AsCu₂In₄SbTe₄ (C222, No. 21) was studied in r2SCAN+SOC, where its cell volume per atom equals 31 Å³ per atom.
Cl₂F₄GaTl (C2/m, No. 12) was studied in r2SCAN+D3(BJ)-ATM, where its formation energy per atom equals -2.0 eV atom⁻¹.
Within r2SCAN+rVV10, CoGa₂Se₄ (I-42m, No. 121) is found to have a maximum local spin moment of 2.373 Bohr magnetons.
Within DD-PBE0, GaSCl (P21/m) is found to have a calculated E_gap of 4.7 eV.
Within evGW@r2SCAN, ordered KSnSe₂.₅S₀.₅ (P1, No. 1) is found to have a calculated lowest direct band-gap energy E_dir of 3.012 eV.
BaPt₂Zn₃ (P6/mmm, No. 191) was studied in HSE06, where its formation energy per atom equals -0.6 eV atom⁻¹.
ω-titanium (+0.75% uniaxial strain along [0001]) was studied in PBEsol, where its average DOS within approximately ±0.2 eV of the Fermi level equals 0.993 states/eV per atom, its Fermi velocity averaged over the Fermi surface equals 2.378 10⁵ m/s, its total energy per atom referenced to zero strain equals 0.664 meV per atom and its uniaxial stress σ (positive in tension) equals 1.751 GPa.
Within PBEsol, CuNi₂W (I-4m2, No. 119) is found to have a formation energy per atom of 0.1 eV atom⁻¹.